Relaxed structures from a DFT study of HfCp(NMe2)3 adsorbed on TiN(111), with a full layer of NH in the places of the next N

They can include metastable forms and reference structures, such as a clean host or a free molecule. Learned potentials proposed many of the starting structures, and made any amorphous part.

A slab (C11H42HfN79O19Ti76), relaxed in r2SCAN+rVV10 with the first 76 atoms held:
228
Lattice="13.0203 0 0 -6.5102 11.2759 0 0 0 34" pbc="T T F"
O 1.713 0.198 5
O 6.853 0.791 5
O 11.992 1.385 5
O 4.112 1.978 5
O 9.251 2.572 5
O 1.371 3.165 5
O 6.51 3.759 5
O -1.371 4.352 5
O 3.769 4.946 5
O 8.909 5.539 5
O 1.028 6.133 5
O 6.168 6.726 5
O -1.713 7.319 5
O 3.426 7.913 5
O -4.454 8.506 5
O 0.685 9.1 5
O 5.825 9.693 5
O -2.056 10.287 5
O 3.084 10.88 5
Ti 3.426 0.396 5.95
Ti 8.566 0.989 5.95
Ti 0.685 1.583 5.95
Ti 5.825 2.176 5.95
Ti 10.964 2.769 5.95
Ti 3.084 3.363 5.95
Ti 8.223 3.957 5.95
Ti 0.343 4.55 5.95
Ti 5.482 5.143 5.95
Ti -2.398 5.737 5.95
Ti 2.741 6.33 5.95
Ti 7.881 6.924 5.95
Ti 0 7.517 5.95
Ti 5.14 8.111 5.95
Ti -2.741 8.704 5.95
Ti 2.398 9.298 5.95
Ti -5.482 9.891 5.95
Ti -0.343 10.485 5.95
Ti 4.797 11.078 5.95
N 0 0 7.17
N 5.14 0.594 7.17
N 10.279 1.187 7.17
N 2.398 1.78 7.17
N 7.538 2.374 7.17
N -0.343 2.967 7.17
N 4.797 3.561 7.17
N 9.937 4.154 7.17
N 2.056 4.748 7.17
N 7.195 5.341 7.17
N -0.685 5.935 7.17
N 4.454 6.528 7.17
N -3.426 7.122 7.17
N 1.713 7.715 7.17
N 6.853 8.309 7.17
N -1.028 8.902 7.17
N 4.112 9.495 7.17
N -3.769 10.089 7.17
N 1.371 10.682 7.17
Ti 1.713 0.198 8.389
Ti 6.853 0.791 8.389
Ti 11.992 1.385 8.389
Ti 4.112 1.978 8.389
Ti 9.251 2.572 8.389
Ti 1.371 3.165 8.389
Ti 6.51 3.759 8.389
Ti -1.371 4.352 8.389
Ti 3.769 4.946 8.389
Ti 8.909 5.539 8.389
Ti 1.028 6.133 8.389
Ti 6.168 6.726 8.389
Ti -1.713 7.319 8.389
Ti 3.426 7.913 8.389
Ti -4.454 8.506 8.389
Ti 0.685 9.1 8.389
Ti 5.825 9.693 8.389
Ti -2.056 10.287 8.389
Ti 3.084 10.88 8.389
N 3.427 0.396 9.609
N 8.567 0.989 9.609
N 0.685 1.583 9.61
N 5.825 2.176 9.609
N 10.966 2.769 9.61
N 3.084 3.363 9.61
N 8.224 3.957 9.609
N 0.342 4.549 9.61
N 5.483 5.144 9.609
N -2.397 5.737 9.61
N 2.742 6.33 9.609
N 7.882 6.925 9.61
N 0.001 7.517 9.609
N 5.142 8.111 9.61
N -2.741 8.704 9.61
N 2.4 9.299 9.609
N -5.482 9.891 9.61
N -0.342 10.486 9.609
N 4.798 11.079 9.61
Ti 0.002 0 10.833
Ti 5.141 0.593 10.835
Ti 10.281 1.187 10.832
Ti 2.4 1.78 10.831
Ti 7.538 2.37 10.827
Ti -0.342 2.968 10.836
Ti 4.798 3.561 10.83
Ti 9.941 4.156 10.832
Ti 2.058 4.748 10.83
Ti 7.197 5.345 10.829
Ti -0.683 5.935 10.833
Ti 4.455 6.53 10.833
Ti -3.424 7.121 10.834
Ti 1.716 7.716 10.828
Ti 6.856 8.308 10.836
Ti -1.025 8.903 10.825
Ti 4.116 9.495 10.829
Ti -3.769 10.09 10.83
Ti 1.373 10.682 10.834
N 9.253 2.567 12.046
N 6.506 3.757 12.042
N 3.769 4.946 12.05
N 1.03 6.132 12.048
N -1.713 7.319 12.048
N 3.428 7.914 12.048
N 0.686 9.1 12.046
N -2.054 10.285 12.047
N 1.713 0.197 12.051
N 6.854 0.794 12.054
N 11.991 1.385 12.053
N 4.113 1.979 12.052
N 1.371 3.166 12.051
N -1.371 4.352 12.057
N 8.911 5.544 12.051
N 6.171 6.726 12.054
N -4.454 8.505 12.053
N 5.825 9.694 12.052
N 3.085 10.882 12.051
Ti 3.424 0.398 13.28
Ti 8.56 0.994 13.295
Ti 0.687 1.58 13.281
Ti 5.826 2.176 13.291
Ti 10.966 2.769 13.292
Ti 3.084 3.364 13.283
Ti 8.224 3.955 13.25
Ti 0.342 4.55 13.286
Ti 5.481 5.149 13.282
Ti -2.397 5.728 13.296
Ti 2.738 6.33 13.281
Ti 7.884 6.921 13.301
Ti 0.003 7.524 13.272
Ti 5.143 8.112 13.28
Ti -2.737 8.708 13.274
Ti 2.405 9.296 13.276
Ti -5.479 9.891 13.286
Ti -0.339 10.485 13.279
Ti 4.797 11.079 13.285
N 5.138 0.59 14.35
N 9.928 4.148 14.349
N 7.196 5.332 14.344
N -0.681 5.942 14.35
N 0.001 0 14.356
N 10.277 1.187 14.361
N 2.4 1.781 14.355
N 7.539 2.383 14.353
N -0.34 2.966 14.357
N 4.8 3.566 14.353
N 2.056 4.748 14.357
N 4.454 6.528 14.354
N -3.422 7.121 14.36
N 1.714 7.716 14.352
N 6.854 8.309 14.36
N -1.026 8.902 14.354
N 4.112 9.494 14.356
N -3.765 10.089 14.354
N 1.373 10.678 14.35
H 7.221 5.216 15.35
H 5.12 0.527 15.362
H 10.259 1.177 15.376
H 2.399 1.776 15.37
H 7.53 2.486 15.364
H -0.313 2.95 15.371
H 4.799 3.582 15.366
H 9.829 4.088 15.358
H 2.059 4.748 15.372
H -0.638 5.996 15.36
H 4.436 6.569 15.367
H -3.329 7.177 15.368
H 1.717 7.719 15.366
H 6.838 8.313 15.375
H -1.014 8.905 15.369
H 4.118 9.489 15.37
H -3.764 10.086 15.369
H 1.407 10.631 15.363
H -6.508 11.271 15.371
H 7.074 0.8 16.634
H -1.549 4.648 16.567
H 5.099 2.077 16.734
H 8.186 6.556 16.707
H 5.77 5.462 16.97
H 11.146 2.313 17.114
H -2.647 5.876 17.192
C -2.104 4.97 17.459
C 7.404 1.197 17.604
H 8.497 1.221 17.585
C 7.719 6.289 17.646
C 5.403 2.453 17.722
N 6.844 2.52 17.843
C 6.436 5.715 17.783
H 4.943 3.431 17.865
N 10.022 3.925 17.92
C 10.791 2.699 18.083
H -1.359 5.227 18.231
H 7.096 0.481 18.383
H 4.97 1.769 18.471
H 10.204 1.92 18.574
Hf 8.087 3.952 18.629
H -1.339 2.874 18.708
C 8.271 6.441 18.942
C 6.194 5.506 19.162
H -3.773 6.84 19.175
H 5.308 5.067 19.597
C 7.327 5.962 19.88
N 8.442 3.018 20.411
H 6.696 1.862 20.47
H 10.239 4.061 20.719
H 7.452 5.934 20.952
C 7.505 2.183 21.128
C 9.532 3.435 21.268
H 7.997 1.283 21.528
H 10.087 2.568 21.659
H 7.056 2.708 21.988
H 9.179 4.008 22.141
